With DFT (r2SCAN), we obtain for an In atom (neighbours O at 2.06, 2.12, 2.15 and 2.16 Å; nearest metal Zn at 2.82 Å; 2.1 Å from the defect) at an O vacancy holding one H (charge 0; as H on metal; the missing O was bonded to 1 In, 1 Ga and 1 Zn; nearest metals Zn at 1.7 Å, In at 2.1 Å, Ga at 2.5 Å, Zn at 3.2 Å and Zn at 3.5 Å) in InGaZnO$_4$ quenched into the amorphous state at 270 K ps⁻¹ (remark: a learned potential made the glass; this form is never the stable one in HSE06) a s-orbital spin population in the atom's PAW sphere of 0.034 electrons, a p-orbital spin population in the atom's PAW sphere of 0.043 electrons and an on-site d spin population (PAW sphere) of 0.023 electrons.